First-principles data

Calculations on acetic acid adsorbed on α-cristobalite SiO2(101) with 4.9 single silanols per nm² (coverage 0.61 per nm², intact) with HSE06-D3//r2SCAN+rVV10 (remark: the same calculation in r2SCAN+rVV10 missed its lab check) yield an adsorption energy E_ads (negative = exothermic) of -0.90 eV.